Calculated properties

Formula	Case	Theory	Remark	Result
one H atom captured in an O vacancy in a-InGaMgO_x (In:Ga:Mg = 1:1:1)	site mean	HSE06 (relaxed in HSE06)	a learned potential made the glass; not checked against measurements; leaves out levels buried in the valence band, so may be too shallow; some of its traps are shallow in r2SCAN, and may ionise in a larger cell	filled Kohn-Sham defect level relative to the conduction band minimum, charge -1 -1.20 eV
V_O defect in amorphous In-Al oxide, In/Al = 2/1	site mean	HSE06 (relaxed in HSE06)	a learned potential made the glass; probably too shallow; leaves out levels buried in the valence band, so may be too shallow; some of its traps are shallow in r2SCAN, and may ionise in a larger cell	filled Kohn-Sham defect level relative to the conduction band minimum, charge 0 -1.23 eV
V_O defect in amorphous In-Sn oxide, In/Sn = 9/1	site mean	HISS	a learned potential made the glass; leaves out levels buried in the valence band, so may be too shallow; some of its traps are shallow in r2SCAN, and may ionise in a larger cell	filled Kohn-Sham defect level relative to the conduction band minimum, charge 0 -1.09 eV
H interstitial in amorphous In-Ga-Sn-O (In:Ga:Sn = 4:1:1)	site mean	HISS	a learned potential made the glass; not checked against measurements; leaves out levels buried in the valence band, so may be too shallow; some of its traps are shallow in r2SCAN, and may ionise in a larger cell	occupied KS defect state energy referenced to the conduction-band minimum in the -1 charge state, as OH beside two trapped electrons -1.15 eV
V_O defect in amorphous Sn-Zn oxide, Sn/Zn = 1/1	site mean	hybrid DFT (HSE06)	a learned potential made the glass; probably too shallow; leaves out levels buried in the valence band, so may be too shallow; some of its traps are shallow in r2SCAN, and may ionise in a larger cell	filled Kohn-Sham defect level relative to the conduction band minimum, charge 0 -1.29 eV